compound, case, theory, nearest Cu neighbour distance from the Ni solute [Å], Bader charge of the Ni solute [e], nickel solute atomic volume from Voronoi analysis [Å3]
Cu (fcc) sigma-9 (221)[1-10] symmetric tilt boundary containing Ni, "solute at its minimum-energy site, area per solute 0.77 nm²", r2SCAN, 2.44, -0.08, 11.1